Computed values

[DFT (r2SCAN)] Zr₂VZnN in P4/mmm, #123: intraband plasma frequency = 1.30 eV, Fermi-surface rms average of v_F = 2.65 ×10⁵ m/s, bulk resistivity × electron mean free path = 83.8 ×10⁻¹⁶ Ω m², ħω_p,min = 1.21 eV, plasma frequency along the direction where it is highest = 1.45 eV, figure of merit ρλ along the optimal transport axis = 62.3 ×10⁻¹⁶ Ω m²
[DFT (r2SCAN)] HfOsP in P6̄2m, #189: intraband plasma frequency = 3.21 eV, Fermi-surface rms average of v_F = 2.92 ×10⁵ m/s, bulk resistivity × electron mean free path = 16.0 ×10⁻¹⁶ Ω m², ħω_p,min = 2.18 eV, plasma frequency along the direction where it is highest = 4.62 eV, figure of merit ρλ along the optimal transport axis = 8.15 ×10⁻¹⁶ Ω m²
[DFT (r2SCAN)] CaAu₂Zn₆ in P4/mmm, #123: intraband plasma frequency = 7.11 eV, Fermi-surface rms average of v_F = 10.8 ×10⁵ m/s, bulk resistivity × electron mean free path = 11.1 ×10⁻¹⁶ Ω m², ħω_p,min = 6.09 eV, plasma frequency along the direction where it is highest = 7.57 eV, figure of merit ρλ along the optimal transport axis = 9.79 ×10⁻¹⁶ Ω m²
[r²SCAN+rVV10] Sn5AsSe4 in I4/m: intraband plasma frequency = 3.77 eV, Fermi-surface rms average of v_F = 7.01 ×10⁵ m/s, bulk resistivity × electron mean free path = 25.4 ×10⁻¹⁶ Ω m², ħω_p,min = 3.59 eV, plasma frequency along the direction where it is highest = 4.11 eV, figure of merit ρλ along the optimal transport axis = 21.5 ×10⁻¹⁶ Ω m²
[r²SCAN+rVV10] Ba2CuS3 in Immm: intraband plasma frequency = 2.32 eV, Fermi-surface rms average of v_F = 7.01 ×10⁵ m/s, bulk resistivity × electron mean free path = 63.7 ×10⁻¹⁶ Ω m², ħω_p,min = 0.26 eV, plasma frequency along the direction where it is highest = 4.00 eV, figure of merit ρλ along the optimal transport axis = 21.5 ×10⁻¹⁶ Ω m²
[DFT (r2SCAN)] HfW2Fe9 in R-3m: intraband plasma frequency = 2.73 eV, Fermi-surface rms average of v_F = 2.60 ×10⁵ m/s, bulk resistivity × electron mean free path = 18.6 ×10⁻¹⁶ Ω m², ħω_p,min = 2.69 eV, plasma frequency along the direction where it is highest = 2.75 eV, figure of merit ρλ along the optimal transport axis = 17.9 ×10⁻¹⁶ Ω m²
[DFT (r2SCAN)] Sr₃Ru₄Sn₄ in I4̄3m, #217: intraband plasma frequency = 2.10 eV, Fermi-surface rms average of v_F = 2.48 ×10⁵ m/s, bulk resistivity × electron mean free path = 29.0 ×10⁻¹⁶ Ω m²
[DFT (r2SCAN)] VFe₄Pd₁₅ in P4/mmm, #123: intraband plasma frequency = 3.15 eV, Fermi-surface rms average of v_F = 3.26 ×10⁵ m/s, bulk resistivity × electron mean free path = 19.5 ×10⁻¹⁶ Ω m², ħω_p,min = 1.93 eV, plasma frequency along the direction where it is highest = 3.61 eV, figure of merit ρλ along the optimal transport axis = 15.6 ×10⁻¹⁶ Ω m²
[DFT (r2SCAN)] Ni₄Rh₂Pt₃ in C2/m, #12: intraband plasma frequency = 5.31 eV, Fermi-surface rms average of v_F = 3.85 ×10⁵ m/s, bulk resistivity × electron mean free path = 8.05 ×10⁻¹⁶ Ω m², ħω_p,min = 4.59 eV, plasma frequency along the direction where it is highest = 5.69 eV, figure of merit ρλ along the optimal transport axis = 7.22 ×10⁻¹⁶ Ω m²
[DFT (r2SCAN)] CuV₄S₈ in F4̄3m, #216: intraband plasma frequency = 1.43 eV, Fermi-surface rms average of v_F = 1.31 ×10⁵ m/s, bulk resistivity × electron mean free path = 37.7 ×10⁻¹⁶ Ω m², charge-current spin polarization P_j = 25 %
[DFT (r2SCAN)] LuCoSn in Pnma, #62: intraband plasma frequency = 1.66 eV, Fermi-surface rms average of v_F = 1.95 ×10⁵ m/s, bulk resistivity × electron mean free path = 37.9 ×10⁻¹⁶ Ω m², ħω_p,min = 1.55 eV, plasma frequency along the direction where it is highest = 1.76 eV, figure of merit ρλ along the optimal transport axis = 37.2 ×10⁻¹⁶ Ω m²
[DFT (r2SCAN)] Ca3Ga4Ge4 in Immm: intraband plasma frequency = 4.48 eV, Fermi-surface rms average of v_F = 7.41 ×10⁵ m/s, bulk resistivity × electron mean free path = 20.7 ×10⁻¹⁶ Ω m², ħω_p,min = 3.53 eV, plasma frequency along the direction where it is highest = 5.07 eV, figure of merit ρλ along the optimal transport axis = 14.1 ×10⁻¹⁶ Ω m²